First-principles data

At the DFT-r2SCAN level, an O atom (bonded to 1 In and 3 Zn; 3.79 Å from the defect) at an O vacancy holding one H (charge +1; as H on metal; the missing O was bonded to 1 In and 3 Zn; nearest metals Zn at 1.8 Å, Zn at 2.0 Å, In at 2.2 Å, Zn at 2.6 Å and Ga at 3.3 Å) in a-InGaZnO4 (remark: not checked against measurements; a learned potential made the glass; without the cell's charged background, about 0.2 eV higher per unit of positive charge; with the core hole its sign may differ) shows an O 1s binding energy shift in the initial-state approximation, relative to the O mean in the pristine film of 0.26 eV and an initial-state oxygen 1s core-electron binding energy minus that of the same atom without the defect of 0.16 eV.